Computed values

## GaInO4Zn (P2/m), pair made of antisite Zn on the Ga sublattice and an O-site vacancy, Ga and Zn ordered in rows, charge -1, on the O site with 2 Ga at 1.88 to 2.15 Å and 2 Zn at 1.97 Å, atom: Zn with 4 O at 2.04 to 2.21 Å, part of the defect
PBEsol ΔSCF on r²SCAN geometries results
remark: such values missed their lab check, which had only other elements
binding-energy shift of the Zn 2p photoemission peak from its position in the defect-free material: -0.41 eV

## amorphous oxide with a metal composition of In:Ga:Zn = 1:3:6, Zn atom (neighbours O at 1.95, 2.03, 2.09, 2.09 and 2.21 Å; nearest metal Zn at 2.67 Å; 2.82 Å from the defect) at interstitial H (charge +1; as a hydroxyl; nearest metals Zn at 2.4 Å, Zn at 2.5 Å, Zn at 2.6 Å, Zn at 2.8 Å and Zn at 2.9 Å)
r²SCAN ΔSCF results
remark: not checked against measurements; a learned potential made the glass; includes a lasting rearrangement of the glass; without the cell's charged background, about 0.2 eV higher per unit of positive charge
Zn 2p core-level shift (CLS) from the mean Zn binding energy in the pristine film: -0.25 eV